We ran r2SCAN on PrNi2In (No. 51) and found that its interband ε2 (0.5 eV) is 83, its interband ε2 (0.75 eV) is 57, its interband ε2 (1 eV) is 40, its interband ε2 (1.25 eV) is 31, its interband ε2 (1.5 eV) is 22 and its interband ε2 (2 eV) is 18.

We ran r²SCAN+rVV10 on Y3InS (Cmcm) and found that its plasma frequency is 2.67 eV, its rms Fermi velocity is 3.76 ×10⁵ m/s, its resistivity times mean free path is 28.3 ×10⁻¹⁶ Ω m², its lowest plasma frequency is 0.91 eV, its highest plasma frequency is 4.13 eV and its resistivity times mean free path along best axis is 12.8 ×10⁻¹⁶ Ω m².